Calculated properties

Q: What does HSE06 give for monoclinic CrKP<sub>2</sub>Se<sub>7</sub> [C2]?
A: The calculated band gap E<sub>g</sub> is 2.31 eV.

Q: What does HSE06 give for monoclinic AlBa<sub>2</sub>GeP [P2<sub>1</sub>/m]?
A: The calculated band gap E<sub>g</sub> is 0.60 eV.

Task: estimate the HSE06 result for hexagonal PbRbIO<sub>6</sub> [P6<sub>3</sub>22].
Answer: calculated band gap E<sub>g</sub> 3.05 eV

Task: estimate the HSE06 result for rhombohedral europium mercury bromide (EuHgBr<sub>2</sub>) [R-3m].
Answer: calculated band gap E<sub>g</sub> 3.15 eV

Q: What does HSE06 give for cubic Na-Pb compound Na<sub>15</sub>Pb<sub>4</sub> [I-43d]?
A: The calculated band gap E<sub>g</sub> is 0.00 eV.

Q: What does HSE06 give for Ag3NpCl8 [R-3m]?
A: The calculated band gap E<sub>g</sub> is 0.00 eV.

Task: estimate the HSE06 result for rhombohedral cerium yttrium oxide (Ce<sub>5</sub>Y<sub>2</sub>O<sub>13</sub>) [R3m].
Answer: calculated band gap E<sub>g</sub> 2.72 eV

Task: estimate the HSE06 result for Cu2PdSnSe4 [I-42m].
Answer: calculated band gap E<sub>g</sub> 0.00 eV

Q: What does HSE06 give for monoclinic N<sub>3</sub>H<sub>12</sub>Al<sub>2</sub>P<sub>3</sub>O<sub>12</sub> [C2/c]?
A: The calculated band gap E<sub>g</sub> is 6.84 eV.

Task: estimate the HSE06 result for cubic Ti-Fe-Sn compound TiFe<sub>4</sub>Sn [F-43m].
Answer: calculated band gap E<sub>g</sub> 0.00 eV

Task: estimate the HSE06 result for RbK2IF8 [I-4m2].
Answer: calculated band gap E<sub>g</sub> 5.46 eV

Q: What does HSE06 give for tetragonal ordered LaRuGe<sub>0.5</sub>Si<sub>0.5</sub> [P4mm]?
A: The calculated band gap E<sub>g</sub> is 0.00 eV.

Q: What does HSE06 give for monoclinic magnesium indium fluoride (MgIn<sub>2</sub>F<sub>8</sub>) [C2/m]?
A: The calculated band gap E<sub>g</sub> is 6.42 eV.

Q: What does HSE06 give for hexagonal radium hydride (RaH<sub>2</sub>) [P6<sub>3</sub>/mmc]?
A: The calculated band gap E<sub>g</sub> is 2.79 eV.

Task: estimate the HSE06 result for tetragonal yttrium rhodium palladium germanide (YRhPdGe<sub>2</sub>) [P4/nmm].
Answer: calculated band gap E<sub>g</sub> 0.00 eV

Q: What does HSE06 give for monoclinic yttrium scandium antimonide (YSc<sub>5</sub>Sb<sub>6</sub>) [C2/m]?
A: The calculated band gap E<sub>g</sub> is 0.00 eV.

As measured, LiBiO3 (Pccn) has an optical gap of 1.7 eV (diffuse reflectance).
Task: estimate the HSE06 result for orthorhombic lithium bismuth oxide (LiBiO<sub>3</sub>) [Pccn].
Answer: calculated band gap E<sub>g</sub> 1.60 eV

Q: What does HSE06 give for LiCoAlF6 [P42nm]?
A: The calculated band gap E<sub>g</sub> is 5.29 eV.

Task: estimate the HSE06 result for triclinic barium cobalt fluoride (Ba<sub>2</sub>CoF<sub>6</sub>) [P-1].
Answer: calculated band gap E<sub>g</sub> 5.06 eV

Q: What does HSE06 give for cubic cesium lithium actinium chloride (Cs<sub>2</sub>LiAcCl<sub>6</sub>) [Fm-3m]?
A: The calculated band gap E<sub>g</sub> is 6.62 eV.

Task: estimate the HSE06 result for rhombohedral calcium silver mercury chloride (CaAg<sub>2</sub>HgCl<sub>6</sub>) [R3].
Answer: calculated band gap E<sub>g</sub> 2.89 eV

Task: estimate the GW (G₀W₀@r2SCAN) result for monoclinic KNH<sub>2</sub> [P2<sub>1</sub>/m].
Answer: calculated band gap E<sub>g</sub> 5.13 eV

Task: estimate the r²SCAN result for monoclinic Sr-Ir-Al compound Sr<sub>2</sub>Ir<sub>3</sub>Al<sub>9</sub> [C2/c].
Answer: calculated band gap E<sub>g</sub> 0.00 eV

Task: estimate the r2SCAN+U+rVV10 result for monoclinic rubidium iron bromide (RbFeBr<sub>4</sub>) [P2<sub>1</sub>/m].
Answer: calculated band gap E<sub>g</sub> 2.33 eV